Ca5Ge4 in C2/m; DFT (r2SCAN); first-neighbor distance r(Ge–Ge) 2.58 Å; minimum Ca–Ge interatomic distance 3.00 Å
Pr$_3$CBr$_5$ in P$\bar{1}$; r2SCAN+rVV10; first-neighbor distance r(C–C) 1.40 Å; minimum Pr–C interatomic distance 2.33 Å; minimum Pr–Br interatomic distance 2.89 Å
BaSrZnAl in R3m; r2SCAN+rVV10; minimum Zn–Al interatomic distance 2.61 Å; minimum Sr–Zn interatomic distance 3.35 Å; minimum Ba–Al interatomic distance 3.51 Å
ordered GaAs$_{0.25}$P$_{0.75}$ in P$\bar{4}$3m; DFT (r2SCAN); minimum Ga–P interatomic distance 2.37 Å; minimum Ga–As interatomic distance 2.42 Å
Pd$_2$N$_2$F$_3$ in C2/m; r2SCAN+rVV10; first-neighbor distance r(N–N) 1.11 Å; minimum Pd–N interatomic distance 1.93 Å; minimum Pd–F interatomic distance 2.04 Å
hafnium trisulfide in P2$_1$/m; r2SCAN+rVV10; first-neighbor distance r(S–S) 2.08 Å; minimum Hf–S interatomic distance 2.58 Å
GST124 in R3m; r2SCAN+rVV10; minimum Ge–Te interatomic distance 2.82 Å; minimum Sb–Te interatomic distance 2.99 Å
BaSrBiFeO$_6$ in F$\bar{4}$3m; r2SCAN+U; minimum Fe–O interatomic distance 2.00 Å; minimum Bi–O interatomic distance 2.09 Å; minimum Ba–O interatomic distance 2.90 Å; minimum Sr–O interatomic distance 2.90 Å